formula, system, functional, remark, on-site spring constant k_min of fluorine in the most compliant direction [eV/Å²], middle eigenvalue of the on-site force-constant matrix of F [eV/Å²], on-site IFC of F (stiffest axis) [eV/Å²]
c-BP, "F substituting for P (FP), neutral, F relaxed off the site", HSE06, "from a small supercell, whose images affect the defect strongly", 2.9, 2.9, 20.6